r²SCAN+rVV10 predicts that the TiTe<sub>4</sub> (001) surface [No. 124] (outermost layer a half-occupied layer of Te, subsurface Ti) has a surface formation energy of 0.53 J m-2. r²SCAN+U predicts that the V<sub>2</sub>Ni<sub>2</sub>SrO<sub>8</sub> (100) surface [No. 110] (outermost layer V, subsurface O) has a surface formation energy of 1.29 J m-2. r2SCAN meta-GGA gives the (013) surface of Hf3P2 [Pnma] (ending in P over P and 2 Hf) a surface formation energy of 1.65 J m-2. r2SCAN meta-GGA gives the PtFe<sub>4</sub> (101) surface [No. 87] (outermost layer Fe, subsurface Fe and Pt) a surface formation energy of 2.31 J m-2. r2SCAN meta-GGA predicts that AgCu₄Sm(110) [No. 216] (terminated by a half-occupied layer of Cu over SmCu₂Ag) has a surface formation energy of 1.55 J m-2. r2SCAN meta-GGA predicts that the PdAg<sub>3</sub>F<sub>8</sub> (0001) surface [No. 166] (outermost layer 3 F, subsurface F) has a surface formation energy of 0.25 J m-2. r2SCAN meta-GGA gives the (11-1) surface of Mg3PtO2(BO3)2 [C2/m] (ending in O over 2 O) a surface formation energy of 1.21 J m-2. r²SCAN+rVV10 predicts that the CrCs<sub>2</sub>Cl<sub>4</sub> (101) surface [No. 139] (outermost layer a half-occupied layer of Cl, subsurface Cs) has a surface formation energy of 0.35 J m-2.